Calculated properties

Task: estimate the r2SCAN ΔSCF on r2SCAN+rVV10 geometries result for a surface Al atom (bonded to 3 O, and to O of the adsorbate; 0.2 Å above the adsorbate-free surface's top heavy atom) beside reacted SiMe3(OMe) (split into C3H9OSi (on Al and O) and CH3 (on Al)) on bare α-Al2O3(0001) (coverage 0.73 per nm²) (remark: its lab check passed, but had no case like this; other products may be lower).
Answer: Al 2p3/2 binding energy shift relative to the substrate peak -0.17 eV, Al 2p3/2 initial-state shift vs. the substrate line -0.53 eV and final-state contribution to the Al 2p3/2 core-level shift relative to the substrate peak 0.36 eV